DFT results

| formula | symmetry | system | functional | result |
|---|---|---|---|---|
| Ti<sub>3</sub>Se | Cmcm | - | PBEsol | elastic Debye temperature 439.7 K |
| ScZn3AlO6 | R3m | -0.75% biaxial strain in the (11-20) plane | r2SCAN | computed smallest direct gap 2.610 eV |
| ordered Cd<sub>0.2</sub>Hg<sub>0.2</sub>Zn<sub>0.6</sub>S | R3m | - | r2SCAN | formation energy -0.75 eV/atom |
| LiRhSe2 | P-3m1 | at 16 GPa | r2SCAN+rVV10 | volume 15.0 Å³/atom |